Calculated properties

We ran DFT-r2SCAN on Cl grain boundary diffusion along the Σ9 (221)[1$\bar{1}$0] symmetric tilt boundary in fcc Rh (remark: this method missed its lab check) and found that its ΔE$_{seg}$ (reference: most stable solute site in bulk Rh, negative = segregation favored) is -1.22 eV.